{"formula": "Cs2CaCu2S4", "sg": "C2/m", "xc": "DFT-PBEsol", "enthalpy of formation [eV per atom]": -0.99}
{"formula": "CrPt4Zn", "sg": "P4/mmm", "xc": "DFT-PBEsol", "remark": "not the ground state", "transverse sound velocity v_t of the polycrystalline aggregate [km/s]": 2.447, "Debye temperature Θ_D from the average sound velocity [K]": 338.4}
{"formula": "monoclinic ordered Co2AlSi1.5Ge0.5", "sg": "Cm", "xc": "DFT-PBEsol", "DOS near E_F (about ±0.2 eV) [states/eV per atom]": 0.305}
{"formula": "SbInF6", "sg": "R-3", "case": "-1.5% biaxial strain in the (0001) plane", "xc": "DFT-HSE06", "remark": "doubtful: it relaxed to a cell whose proportions differ from the given one's by over 8%", "calculated smallest valence-to-conduction band gap at the same k-point [eV]": 4.813, "directional harmonic mean hole mass ⟨1/m_h*⟩⁻¹ [m₀]": 1.155, "elastic strain energy [meV per atom]": 1.411, "mean in-plane normal stress in the tension-positive convention [GPa]": -0.206}
{"formula": "NpOs2Si2", "sg": "I4/mmm", "xc": "DFT-r2SCAN", "mean atomic volume [Å^3/atom]": 16.9}
{"formula": "BeCuGaSe3", "sg": "Cc", "case": "-0.5% biaxial strain in the (001) plane", "xc": "DFT-r2SCAN", "mean atomic volume [Å^3/atom]": 20.1}
{"formula": "KNbS3", "sg": "Amm2", "case": "-2.4% uniaxial strain along [001]", "xc": "DFT-PBEsol", "average Poisson strain [%]": 0.640}
{"formula": "monoclinic NiTi2ZrSi4", "sg": "Pm", "case": "-1.2% biaxial strain parallel to (001)", "xc": "DFT-PBEsol", "longest Si bond length in the first coordination shell [Å]": 2.749, "ε_zz (z normal to the (001) plane) [%]": 2.235}
{"formula": "hexagonal close-packed aluminium", "case": "under +1.8% shear between [0001] and [11-20]", "xc": "DFT-r2SCAN", "remark": "doubtful: the k-mesh, or the interpolation on it, may be too coarse", "elastic strain energy [meV per atom]": 0.692, "shear stress τ [GPa]": 0.577}
{"formula": "orthorhombic Ta3TiB4", "sg": "Pmm2", "case": "+2.4% uniaxial deformation along [001]", "xc": "PET-OMat-S (machine-learned potential)", "elastic strain energy [meV per atom]": 8.970, "stress along the uniaxial loading direction (positive for tension) [GPa]": 10.15}
{"formula": "orthorhombic SnNiLaSi", "sg": "Cmcm", "case": "under +3.6% shear between [100] and [010]", "xc": "DFT-r2SCAN", "avg. NN distance r_NN [Å]": 2.601, "shortest Si nearest-neighbour distance [Å]": 2.366, "longest Si bond length in the first coordination shell [Å]": 2.385}
{"formula": "tetragonal CuPd3Pt2", "sg": "P4/mmm", "case": "-0.8% uniaxial deformation along [100]", "xc": "PET-OMat-S (machine-learned potential)", "mean atomic volume [Å^3/atom]": 14.8}
{"formula": "monoclinic C2H4N4", "sg": "P21/c", "case": "at 1 GPa", "xc": "DFT (LDA)", "conduction-band effective mass [m₀]": 1.41}
{"formula": "orthorhombic Ga3PdBa2", "sg": "Fmmm", "xc": "PET-OMat-S (machine-learned potential)", "arithmetic mean of the Voigt and Reuss shear moduli [GPa]": 11.88, "polycrystalline Young's modulus (Hill) [GPa]": 32.20, "isotropic Poisson ratio (VRH)": 0.355, "longitudinal wave velocity of the polycrystalline aggregate [km/s]": 3.064, "transverse sound velocity v_t of the polycrystalline aggregate [km/s]": 1.451, "Debye temperature Θ_D from the average sound velocity [K]": 158.3}
{"formula": "Ca2Ta3O8", "sg": "C2/m", "xc": "MACE-MPA-0 (machine-learned potential)", "enthalpy of formation [eV per atom]": -2.91}
{"formula": "rhombohedral ZrNa2SeO6", "sg": "R-3", "case": "+2% biaxial strain parallel to (0001)", "xc": "DFT-HSE06", "mean atomic volume [Å^3/atom]": 11.3}
{"formula": "Ga2Sb2Se3Te3", "sg": "P2/m", "xc": "DFT (LDA)", "mean atomic volume [Å^3/atom]": 26.0}
{"formula": "rhombohedral AlRu4Nb2Ti", "sg": "R-3m", "case": "-2% biaxial strain parallel to (0001)", "xc": "DFT-HSE06", "DOS near E_F (about ±0.2 eV) [states/eV per atom]": 0.198, "elastic strain energy [meV per atom]": 17.09, "mean in-plane normal stress in the tension-positive convention [GPa]": -9.691}
{"formula": "hexagonal tungsten disulphide (WS2)", "sg": "P-6m2", "case": "at 1.5 GPa", "xc": "rVV10", "conduction-band effective mass [m₀]": 0.60}
{"formula": "hexagonal YbTlSe2", "sg": "P63/mmc", "xc": "PET-OMat-S (machine-learned potential)", "incompressibility [GPa]": 40}
{"formula": "PbAs", "sg": "C2/m", "case": "-4.5% uniaxial strain along [001]", "xc": "rev-vdW-DF2", "mean atomic volume [Å^3/atom]": 29.9}
{"formula": "trigonal Ti2Si2MoC5", "sg": "P3m1", "case": "25% unlike-species pairs, P3m1 ordering", "xc": "vdW-DF3-opt1", "DOS near E_F (about ±0.4 eV) [states/eV per atom]": 0.319}
{"formula": "Ce2Ru2Al2C", "sg": "C2/m", "case": "-1.5% uniaxial strain along [100], other dimensions held", "xc": "SevenNet-0 (machine-learned potential)", "elastic strain energy [meV per atom]": 1.512, "stress along the uniaxial loading direction (positive for tension) [GPa]": -1.693}
{"formula": "orthorhombic PdTl2F3Br", "sg": "Amm2", "xc": "AM05", "conduction-band effective mass [m₀]": 0.93}